r2SCAN run on AlCe3 (P63/mmc, hexagonal) finished: mean Bader charge on cerium atoms = 0.41 e, mean Bader charge on aluminum atoms = -1.22 e
r2SCAN+rVV10 run on SrAl4Te7 (Pmn21) finished: theoretical minimum direct band gap with spin-orbit coupling = 1.91 eV
r2SCAN run on TiPt12Zn3 (P4/mmm) finished: CIELAB lightness L* = 85, color coordinate a* = -1, b* coordinate in CIELAB colour space = 4, CIELAB chroma C* = 4
r2SCAN+rVV10 run on C7H13Cl2N3OPt (P-1) finished: nearest-neighbour H–O distance = 0.97 Å, nearest-neighbour N–H distance = 1.02 Å, nearest-neighbour H–C distance = 1.08 Å, nearest-neighbour N–C distance = 1.35 Å, nearest-neighbour N–Pt distance = 1.93 Å, nearest-neighbour H–Cl distance = 2.09 Å
r2SCAN run on Sr5InAl8 (R-3m) finished: real permittivity ε′ at 633 nm = 1.3, optical dielectric constant (imaginary part, 633 nm) = 20
r2SCAN run on Ga2Mn4CN (P-3m1, trigonal) finished: V_zz(Ga) = -9.37 ×10²¹ V/m², EFG asymmetry parameter η at the Ga site = 0.00, absolute value of the nuclear quadrupole coupling constant of gallium = 38.7 MHz, max. NQR freq. (Ga) = 19.4 MHz, V_zz(C) = 0.47 ×10²¹ V/m², EFG asymmetry parameter η at the C site = 0.00
r2SCAN+rVV10 run on B1 thulium monoantimonide, Mössbauer hyperfine parameters of 121Sb finished: δ(Sb) relative to InSb = 1.58 mm/s, quadrupolar coupling constant at the Sb nucleus = 0.00 mm/s
r2SCAN run on GaV7 (I4/mmm, tetragonal) finished: mass per unit volume = 6.47 g/cm3
r2SCAN run on Fe4YSi6 (I-42m, tetragonal) finished: average volume per atom = 13.7 Å³ per atom
HSE06 run on Ac2TeSF2 (P-3m1, trigonal) finished: theoretical E_gap = 2.33 eV
r2SCAN+rVV10 run on Fr2HgCl2F2 (I4/mmm) finished: mean Bader charge on francium atoms = 0.90 e, mean Bader charge on mercury atoms = 1.08 e, mean Bader charge on chlorine atoms = -0.64 e, mean Bader charge on fluorine atoms = -0.80 e
r2SCAN+rVV10 run on CdAg2Rb3Cl9 (P-3m1, trigonal) finished: absorptive part of the interband relative permittivity at 3 eV = 0.04, absorptive part of the interband relative permittivity at 5 eV = 1.0
r2SCAN+U+rVV10 run on VMgKBr6 (C2/c, monoclinic) finished: mean Bader basin volume V_Bader of K = 22.0 Å^3, mean Bader basin volume V_Bader of Mg = 5.9 Å^3, mean Bader basin volume V_Bader of V = 10.3 Å^3, mean Bader basin volume V_Bader of Br = 39.0 Å^3
r2SCAN+U run on Ca3Cu2Ni(PO4)4 (P21) finished: m(Ni) = 1.70 Bohr magnetons
r2SCAN+rVV10 run on lithium tetrachloroiodate (P21/c, monoclinic) finished: effective mass of electrons = 0.83 m_e
r2SCAN + SOC run on BaGeO2S (Cmcm, orthorhombic) finished: r²SCAN bandgap including SOC = 3.38 eV